DFT results

| compound | space group | theory | G [GPa] | Young's modulus [GPa] |
|---|---|---|---|---|
| Be3(BO3)2 | R-3c | r2SCAN | 51 | 139 |
| AlCFe<sub>2</sub> | P6<sub>3</sub>/mmc | r2SCAN | 112 | 279 |
| CuHK<sub>2</sub>Mn<sub>2</sub>S<sub>4</sub> | Pmc2<sub>1</sub> | r2SCAN | 11 | 29 |
| LiCa2CuSeS2 | R3m | r2SCAN | 40 | 99 |
| FeNb<sub>2</sub> | Cmmm | r2SCAN | 52 | 141 |
| AsMnTl | P4/nmm | r2SCAN | 9 | 25 |
| LaO<sub>3</sub>Y | R-3 | r2SCAN | 49 | 130 |
| Al<sub>4</sub>Fe<sub>2</sub>Te<sub>12</sub>Zn<sub>3</sub> | Cm | r²SCAN+rVV10 | 15 | 38 |
| BiCrO<sub>3</sub> | R3c | r²SCAN+rVV10 | 78 | 199 |
| Cs2SnI4 | Cmce | r²SCAN+rVV10 | 4 | 12 |
| Al<sub>5</sub>Be<sub>4</sub>Co<sub>3</sub>O<sub>16</sub> | Pm | r²SCAN+U | 165 | 403 |
| NiO<sub>6</sub>Si<sub>2</sub> | P4<sub>2</sub>/mnm | r2SCAN | 182 | 452 |
| TiVWB3 | Pmn21 | r2SCAN | 235 | 554 |
| CCoLu | P4<sub>2</sub>/mmc | r2SCAN | 73 | 187 |
| WOCl4 | I4 | r²SCAN+U+rVV10 | 11 | 27 |
| FRhS | P6<sub>3</sub>mc | r2SCAN | 22 | 56 |
| BaIr(PO4)2 | C2/m | r²SCAN+rVV10 | 39 | 101 |
| Cd<sub>4</sub>CuNi<sub>3</sub>Zn<sub>4</sub> | Pm | r²SCAN+rVV10 | 51 | 134 |
| GeLi<sub>8</sub>Mn<sub>3</sub>O<sub>9</sub> | P31m | r²SCAN+U | 29 | 78 |
| GaMn<sub>2</sub>V | Fm-3m | r2SCAN | 67 | 165 |
| FO<sub>3</sub>ScSn<sub>2</sub> | Cm | r2SCAN | 19 | 46 |
| MgAu | P42/mmc | r2SCAN | 36 | 95 |
| LaN<sub>5</sub>Th<sub>4</sub> | I4/m | r2SCAN | 86 | 222 |
| Li<sub>3</sub>MnNb<sub>3</sub>O<sub>7</sub> | P3m1 | r²SCAN+U | 82 | 210 |
| C<sub>3</sub>Ta<sub>2</sub>W<sub>2</sub> | R-3m | r2SCAN | 172.3 | 439 |
| F<sub>2</sub>Pt | P2<sub>1</sub>/c | r2SCAN | 16 | 43 |
| Co6PdPt | Fm-3m | r2SCAN | 76 | 204 |
| V3Mn6C (vanadium manganese carbide) | I4/mmm, no. 139 | r2SCAN | 84 | 202 |
| BeAlVSiO6 | Pna21 | r²SCAN+U | 152 | 377 |
| SrZn2O3 | Immm | r2SCAN | 61 | 158 |
| Cl<sub>6</sub>HgRe | C2 | r²SCAN+rVV10 | 7 | 17 |
| C<sub>2</sub>Fe<sub>4</sub>Mn<sub>3</sub>Si<sub>2</sub>V<sub>3</sub> | F-43m | r2SCAN | 111 | 274 |